First-principles data

compound	symmetry	case	method	density of states within about 0.2 eV of the Fermi level [states/eV per atom]
trigonal Pb2GeSn	P3m1	P = 3 GPa	r2SCAN+SOC	0.288